Computed values

With DFT-PBEsol, we obtain for wurtzite InP (P63mc) a polycrystalline shear modulus in the Voigt-Reuss-Hill approximation of 31.81 GPa, a Hill-averaged Young's modulus of 82.37 GPa, an elastic modulus C11 of 112.9 GPa, an elastic modulus C12 of 49.25 GPa and an elastic modulus C13 of 36.90 GPa. In the lab, InP (F-43m) shows a Young's modulus of 89 GPa. In the lab, InP (zincblende, F-43m) shows a shear modulus of 36.5 GPa (isotropic polycrystal average). Calculations on tetragonal F2HIn (#123) ((001) in-plane biaxial strain of -1.5%) with PET-OMAD-S (machine-learned potential) yield an average volume per atom of 16 A^3/atom. Calculations on trigonal N2TaW (#156) (in the unit cell of MoWN2) with DFT (LDA) yield a DOS within ~0.4 eV of E_F of 0.360 states/eV per atom. Calculations on orthorhombic GaIn3P4 (#38) with DFT (LDA) yield a directionally averaged hole effective mass (harmonic mean) of 0.127 mₑ. With PBEsol0, we obtain for 2H-AsGa a calculated E_gap of 2.2 eV. Experimentally, AsGa (zincblende, F-43m) has a band gap of 1.4 eV. With DFT-r2SCAN, we obtain for monoclinic CoO10P2V2 (#14) a largest on-site spin moment of 2.670 Bohr magnetons. With DFT (LDA), we obtain for Ba2AlNbO6 (P4/mmm) (remark: doubtful: it includes the strain energy of another functional's geometry) a formation energy per atom of -3.4 eV per atom. With DFT-PBE, we obtain for monoclinic IMnPZn (#8) an a-axis length of 7.052 Å, a cell length b of 4.208 Å, a unit-cell edge length c of 7.505 Å, a crystal density of 4.362 g/cm³, an average nearest-neighbour interatomic distance of 2.427 Å and a conventional unit-cell parameter β of 108.0 deg. With GLLB-SC, we obtain for rhombohedral GaInO3 (#161) ((0001) in-plane biaxial strain of -1.5%) an electron effective mass m* of 0.25 mₑ. Calculations on cubic AlInO3 (#221) with DFT (LDA) yield a DOS within ~0.2 eV of E_F of 0.248 states/eV per atom. With DFT-PBEsol, we obtain for orthorhombic OSTa (#31) (at a pressure of 6 GPa) a largest S–ligand distance in the first coordination shell of 2.493 Å and a change in cell volume of -4.910 %. With PET-MAD-S 1.6 (machine-learned potential), we obtain for CuPt-ordered AsGa2Sb (#160) (Pm-ordered, unlike-pair fraction 50%) an average volume per atom of 26 A^3/atom. With DFT-PBEsol, we obtain for Al2SiO5 (C2/c) a formation energy per atom of -3.0 eV per atom. Experimentally, Al2SiO5 (sillimanite, Pnma) has a formation enthalpy of -2587.8 kJ/mol (298 K). With DFT-PBEsol, we obtain for alpha-N4Si3 ((0001) in-plane biaxial strain of -2.4%) a (0001) out-of-plane strain of 1.510 %. With DFT-r2SCAN, we obtain for tetragonal CdPb3Te4 (#139) a crystal density of 7.771 g/cm³, an average nearest-neighbour interatomic distance of 3.150 Å, an a-axis length of 6.450 Å and a unit-cell edge length c of 25.57 Å. With MACE-MPA-0 (machine-learned potential), we obtain for Hf2TaNiSi4 (Pm) a polycrystalline shear modulus in the Voigt-Reuss-Hill approximation of 60.20 GPa, a Hill-averaged Young's modulus of 160.9 GPa, a Poisson's ratio (Hill) of 0.336, a v_L (polycrystal) of 5.052 km/s, a polycrystalline transverse sound velocity of 2.508 km/s and an elastic Debye temperature θ_D of 337.0 K.